- tetragonal BaCaTi2O6 (P4mm), +2% strain applied along the [110] axis: MS2 average electron effective mass 0.71 m_e
- hexagonal RbSr2AsBr2 (P-6m2): r2SCAN average electron effective mass 0.28 m_e
- monoclinic SnGe3Si2N8 (Pm): PBEsol average electron effective mass 0.31 m_e
- monoclinic InGa3P4 (Cm), biaxially strained by +3.6% in the (100) plane: PBEsol average electron effective mass 0.11 m_e
- trigonal ScInSe3 (P3m1): r2SCAN+D3(BJ) average electron effective mass 0.71 m_e
- rhombohedral MgZn4O5 (R3m): PBEsol average electron effective mass 0.17 m_e
- tetragonal SrSc2Si2 (P4mm): PBE (remark: doubtful) average electron effective mass 2.29 m_e
- rhombohedral MgGeO3 (magnesium metagermanate) (R32): PBEsol average electron effective mass 0.30 m_e
- orthorhombic Zr4HfO10 (Immm), P = 12 GPa: r2SCAN average electron effective mass 0.84 m_e
- orthorhombic Sr2HfTiO6 (Amm2), biaxially strained by -2% in the (001) plane: revPBE (remark: doubtful) average electron effective mass 1.75 m_e
- fluorite TiO2 (Fm-3m): r2SCAN average electron effective mass 0.83 m_e [lab value: TiO2 (anatase, I41/amd): electron mass = 1 m_e (single crystal)]
- rhombohedral YSc5In2N8 (R3m), +1.5% strain applied along the [11-20] axis: PBE (remark: doubtful) average electron effective mass 0.46 m_e
- trigonal Sc2Ge2Te5 (P-3m1): PW91 average electron effective mass 0.50 m_e
- TiSn2PtSe8 (C2/m): r2SCAN (remark: doubtful: the gap is so narrow that the bands may be inverted) average electron effective mass 0.31 m_e
- Ga2Te2ClI, sheet, +1.5% biaxial strain in its plane: PW91 (remark: doubtful: the k-points may have missed a band edge, or a crossing of bands) average electron effective mass 0.25 m_e
- orthorhombic NaOH (sodium hydroxide) (Pbcm): mBJ average electron effective mass 0.59 m_e
- orthorhombic SrCaAsI (Pmm2): optB88-vdW average electron effective mass 0.27 m_e
- GeSn5N8 (Pm): GLLB-SC average electron effective mass 0.15 m_e
- YAl2Cu3O6 (C2/m): LDA average electron effective mass 0.66 m_e
- monoclinic GeSi2N4 (Pm), biaxially strained by -2% in the (001) plane: vdW-DF-cx average electron effective mass 0.48 m_e
- In3ScO6 (R3), on the lattice of In3GaO6: PBE average electron effective mass 0.27 m_e
- orthorhombic LaLuAl2O6 (Pmma), biaxially strained by -2.4% in the (010) plane: PBE+D3(BJ) average electron effective mass 0.65 m_e
- trigonal GeBi3SbTe7 (P3m1): r2SCAN+rVV10 average electron effective mass 0.16 m_e
- tetragonal Ta2O5 (tantalum pentoxide) (I4/mmm): PBEsol average electron effective mass 0.39 m_e
- Mo2S3Se, 2D slab, uniaxial strain of +1.5% parallel to the shortest primitive vector, no Poisson relaxation: PBEsol average electron effective mass 0.47 m_e
- monoclinic NiSnNb2O8 (C2/m), biaxially strained by -1% in the (001) plane: PBE (remark: doubtful) average electron effective mass 5.49 m_e
- 19H-silicon carbide, biaxially strained by +0.5% in the (10-10) plane: r2SCAN average electron effective mass 0.40 m_e [lab value: unstrained SiC (phase not stated): electron mass = 0.6 m_e]
- AgInClBr (Amm2), -0.5% uniaxial strain along [100]: rev-vdW-DF2 average electron effective mass 0.40 m_e
- ScInO3 (Cm): LDA average electron effective mass 0.38 m_e
- tetragonal Na3V6N11 (P4bm), biaxially strained by +3.6% in the (100) plane: r2SCAN+D3(BJ) average electron effective mass 1.85 m_e
- triclinic CuMnO2 (P-1), P = 4.5 GPa: r2SCAN+rVV10 average electron effective mass 0.98 m_e
- monoclinic Sn2SiGe7C10 (C2), strained +0.75% in shear between [100] and [001]: r2SCAN average electron effective mass 0.34 m_e